DFT results

- amorphous gallium-zinc oxide (1:2 Ga:Zn), O atom (bonded to 3 Zn; to 4 Zn without the defect; 3.01 Å from the defect) at an O vacancy (charge +2; the missing O was bonded to 1 Ga and 2 Zn; nearest metals Ga at 1.9 Å, Zn at 2.6 Å, Zn at 3.0 Å, Ga at 3.0 Å and Zn at 3.6 Å): DFT-r2SCAN (remark: such values missed their lab check; a learned potential made the glass) nuclear quadrupole coupling constant C_Q of ¹⁷O 2.98 MHz, electric field gradient asymmetry parameter 0.56
- hydroxylated α-cristobalite SiO2(101) with 4.9 single silanols per nm², reaction O-AlEt2* + O3 → O-AlEt(CH2CH2-OOOH)* (oxidant's insertion; following O-H* + AlEt3 → O-AlEt2* + C2H6; the grafted Al is bonded to one O and one OH of the surface), 1.63 nm² cell: rev-vdW-DF2//r²SCAN+rVV10 (remark: not checked against measurements) E(product) − E(separated reactants) -1.94 eV, reaction energy for the lowest-energy site found, from separated reactants to product -2.30 eV
- the reaction CF2CCHC(CF2)O* → CFCCHC(CF2)O* + F* on Al/Cu-terminated θ-CuAl2(101): harmonic transition-state theory on r²SCAN+rVV10//rev-vdW-DF2 (remark: the same calculation in rev-vdW-DF2 missed its lab check on barriers; the surface itself rearranges) log₁₀(k_−1/s⁻¹), reverse step, per site with θ = 1 for each reacting adsorbate, T = 300 °C -6.6
- gaseous MoCl5(OSiMe3), name: pentachloro(trimethylsiloxo)molybdenum: ωB97X-D3(BJ) shortest center-to-ligand Mo-Cl distance 2.269 Å, center-to-ligand d_max(Mo–Cl) 2.327 Å, d(Mo–O) 1.767 Å, smallest chlorine–molybdenum–chlorine angle 85 deg, largest Cl–Mo–Cl bond angle 177 deg, narrowest Cl–Mo–O angle 86 deg
- amorphous Si30B8O72 (borosilicate glass, 4 B : 15 Si), reaction B-O + HCl → B-Cl + H-O of one molecule with one B-O bond, at one 1.37 Å bond picked for a low product, with the attacked B bonded to 3 O, and the leaving O to 2 B at an angle of 130° to the bond: PBE0-D3(BJ) on r²SCAN+rVV10 geometries (remark: the same calculation in r2SCAN+rVV10 missed its lab check on reaction energies; the glass is a bond-switching model) overall reaction energy from the free gas molecule and guest-free glass to the product (negative if downhill) -0.43 eV
- HfZrO4 in Pc, La on Hf's site next to N on O's site, polar orthorhombic phase, Hf and Zr in alternate (001) planes, charge +1, spin 1/2, on the O site with 2 Hf and 2 Zr at a mean 2.19 Å, about C1 symmetry, nucleus: Hf with 6 O at 1.97 to 2.27 Å and 1 N at 2.15 Å, 2.15 Å from the atom with the most spin: DD-PBE0 on HSE06 geometries (remark: this charge is never the stable one) Voronoi spin population of the atom -0.006 electrons
- rutile GeO2 in P42/mnm, interstitial K: DFT-HSE06 shortest K–O bond length, q = +1 2.15 Å
- tungsten silicide in No. 139, freestanding 1.14 nm (110) film, 5 atomic layers, with 5.6 Cl atoms/nm² adsorbed in an ordered layer on the top face: RPBE on rescaled r²SCAN geometries DOS at E_F per conductor atom 0.593 states/(eV atom)